DFT results

- KAuH2F8 (space group C2/m, no. 12): r²SCAN volume per atom 14.4 Å³ per atom
- CsTaS3 (space group P6_3mc, no. 186): r2SCAN+rVV10 volume per atom 27.5 Å³ per atom
- LuTiO3Br (space group C2/m, no. 12): r²SCAN volume per atom 15.2 Å³ per atom
- Ac2AlRhO6 (space group Fm-3m, no. 225): r²SCAN volume per atom 12.1 Å³ per atom